Computed values

* TiAlN2(110) (P4/mmm) [rock salt (100)]/Co(111) (Fm-3m) junction, lattice match 2: r²SCAN+rVV10 separation work 2.43 J/m², shortest distance across the interface 2.02 Å, work function of TiAlN2 minus that of Co -2.64 eV
* In0.6875Ga0.3125As/In0.3125Ga0.6875As on In0.75Al0.25As(001): HSE06 with spin–orbit coupling band offset CBM(In0.3125Ga0.6875As) − CBM(In0.6875Ga0.3125As) 0.0878 eV, band offset VBM(In0.6875Ga0.3125As) − VBM(In0.3125Ga0.6875As) -0.129 eV, calculated band gap of In0.6875Ga0.3125As 0.405 eV, calculated band gap of In0.3125Ga0.6875As 0.364 eV
* junction between In0.375Ga0.625As and In0.25Al0.6875Ga0.0625As, coherently strained to (001)-oriented In0.375Ga0.625As: HSE06 with spin–orbit coupling band offset CBM(In0.25Al0.6875Ga0.0625As) − CBM(In0.375Ga0.625As) 0.753 eV, band offset VBM(In0.375Ga0.625As) − VBM(In0.25Al0.6875Ga0.0625As) 0.355 eV, calculated band gap of In0.375Ga0.625As 0.743 eV, calculated band gap of In0.25Al0.6875Ga0.0625As 1.85 eV
* junction between In0.375Ga0.625As and In0.125Al0.3125Ga0.5625As, coherently strained to (001)-oriented In0.25Ga0.75As: HSE06 with spin–orbit coupling band offset CBM(In0.125Al0.3125Ga0.5625As) − CBM(In0.375Ga0.625As) 0.463 eV, band offset VBM(In0.375Ga0.625As) − VBM(In0.125Al0.3125Ga0.5625As) 0.184 eV, calculated band gap of In0.375Ga0.625As 0.770 eV, calculated band gap of In0.125Al0.3125Ga0.5625As 1.42 eV
* Re(0001)/B-type pentoxide-structured Nb2O5(100) interface: r²SCAN+rVV10 (remark: this method failed a lab check: a work of adhesion's change between two substrates) ideal work of separation (W_sep) 1.47 J/m², min(W_sep, 2γ_metal) 1.47 J/m², equilibrium wetting angle θeq 123 °
* P-31m Ta2N(10-10) on Pmc21 AlGaN2(100) [wurtzite (11-20)]: r²SCAN+rVV10 (remark: this method failed a lab check: work of separation) separation work 3.75 J/m²
* LaZn5(0001) (P6/mmm)/Ar(111) (Fm-3m) Schottky contact: r²SCAN+rVV10 with HSE06 band edges (remark: this method failed a lab check: a barrier's change between two metals on one substrate) barrier height ΦBn 2.80 eV, barrier height ΦBp 7.61 eV
* NiSi3P4(102) (I-42m)/ZrO2(110) (Pca21) heterojunction: r²SCAN+rVV10 with HSE06 band edges band offset VBM(NiSi3P4) − VBM(ZrO2) 4.21 eV, band offset CBM(NiSi3P4) − CBM(ZrO2) -0.379 eV